First-principles data

Crystal, Symmetry, System, Functional, Remark, Result
amorphous Ga2O3, -, "Ga atom (neighbours O at 1.92, 1.94, 1.98 and 2.02 Å; H at 1.58 Å; nearest metal Ga at 3.00 Å; 1.58 Å from the defect) at interstitial H (charge -1; as H on metal; nearest metals Ga at 1.6 Å, Ga at 2.5 Å, Ga at 2.6 Å, Ga at 2.8 Å and Ga at 3.7 Å)", LAK on r2SCAN geometries, such values missed their lab check; a learned potential made the glass; usually not the lowest form at this charge; includes a lasting rearrangement of the glass, ⁷¹Ga quadrupolar coupling constant C_Q -34.5 MHz; electric field gradient asymmetry parameter 0.59
c-boron nitride, -, "nitrogen–boron divacancy (V_N–V_B), defect charge of -2", r²SCAN, the vacancy's electrons may be shared out unevenly, average partial charge from Bader analysis of 3 boron atoms 2.0 Å away from the defect center 1.75 e; average partial charge from Bader analysis of 3 nitrogen atoms 2.1 Å away from the defect center -2.20 e; average partial charge from Bader analysis of 6 boron atoms 2.6 Å away from the defect center 2.20 e; Bader charge of one N atom 2.6 Å from the defect center -2.21 e; average partial charge from Bader analysis of 3 boron atoms 3.2 Å away from the defect center 2.20 e
amorphous SiO2 with 4.1×10¹⁴ OH/cm², -, "reaction acetone → C3H6O* (in which the surface's O-Si bond parts), surface cell area 1.45 nm²", rev-vdW-DF2//r2SCAN+rVV10, r2SCAN+rVV10 missed its lab check on barriers; one patch of a glass that a learned potential made; the slab has a lower form, energy barrier with respect to the adsorbed state 2.02 eV; apparent activation energy relative to the separated reactants 0.88 eV
gaseous BH2, -, name: boron dihydride, B2GP-PLYP-D3(BJ)//ωB97X-D3(BJ), -, AIE 8.21 eV
alpha-germanium telluride, -, hafnium incorporated on the germanium sublattice (Hf_Ge), r2SCAN+rVV10 with HSE06 band edges, a further charge may be stable; this method missed its lab check, most positive stable charge 2 e; lowest stable charge state 0.00 e
F_O in a-InGaZnO4 (cooling rate 3 K/ps), -, "first shell of the O site before the defect is introduced: Ga at 1.84 Å, In at 2.06 and 2.12 Å", HSE, a learned potential made the glass; not checked against measurements; one site in one model, "reaction energy for filling the oxygen vacancy with ½F2 (charge state 0 → +1, Fermi level at the CBM, negative if favorable) -4.19 eV; reaction energy for filling the oxygen vacancy with ½F2 (charge state +2 → +1, Fermi level at the CBM, negative if favorable) -4.32 eV"
wurtzite AlN, P63mc, "W on Al's site, charge +1, 2 unpaired electrons, no free-carrier scattering, 1e20 defects/cm³", HSE06 (partly with r2SCAN force constants) + T-matrix and Boltzmann transport, the same calculation in r2SCAN missed its lab check on dopants that give free carriers; the defect's scattering is probably a little low; leaves out scattering by the defect's spin or reorientation, mean defect-induced phonon scattering rate at 2 THz 51 ns⁻¹; mean defect-induced phonon scattering rate at 3 THz 170 ns⁻¹; mean defect-induced phonon scattering rate at 4 THz 320 ns⁻¹; mean defect-induced phonon scattering rate at 6 THz 84 ns⁻¹; mean defect-induced phonon scattering rate at 8 THz 89 ns⁻¹; mean defect-induced phonon scattering rate at 12 THz 90 ns⁻¹
"AlN (wurtzite), Mg content 8.33% and Zr content 8.33% of cation sites", -, "(0001) film, +2% biaxial strain, one Al40Mg4Zr4N48 SQS", GGA-PBEsol, not checked against measurements, unit-cell edge length a 3.246 Å; unit-cell parameter c 4.917 Å
CH3C(CH2)OH_ads on ruthenium (10-11), -, -, rev-vdW-DF2, -, "shortest C-Ru distance (adsorbate C, surface Ru) 2.14 Å; shortest H-Ru distance (adsorbate H, surface Ru) 1.97 Å; shortest O-Ru distance (adsorbate O, surface Ru) 2.25 Å; C-H bond length of the adsorbed species 1.15 Å; r_max(C–C), adsorbate-internal bonds 1.50 Å; C-O bond length of the adsorbed species 1.45 Å"
bilayer of GaSe-type In2SSe (S-In-In-Se from the bottom) on InSe midway between AbbA BccB and AbbA CaaC stacking, -, "anion positions in capital letters, lowest plane first, strained to remove the lattice mismatch", rev-vdW-DF2, not checked against measurements; sensitive to the choice of valence shells, stacking energy relative to AbbA BccB 21.66 meV per unit cell; perpendicular distance between facing atomic planes of neighbouring layers 3.103 Å
bare W(110), -, "surface W atom (bonded to 10 W, and to F of the adsorbate; level with the adsorbate-free surface's top heavy atom; one of 5 alike) beside reacted SF6 (split into FS (on W) and 5 × F (on W)), coverage 0.88 per nm²", r2SCAN+rVV10, other products may be lower, minimum W–W bond length 2.62 Å; longest W-W bond distance 3.19 Å; W(surface)-F(adsorbate) bond distance 2.25 Å
polar Pca2₁ phase of HfO2 with 12.5 cat.% Y and 12.5 cat.% Nb, -, "zero stress, single Hf24Y4Nb4O64 SQS, lowest-energy unconstrained switching path found, 32 f.u. reversed", r2SCAN+rVV10, -, average volume per cation in the transition-state structure 33.78 Å3; computed band-gap energy (at the transition state) 3.6 eV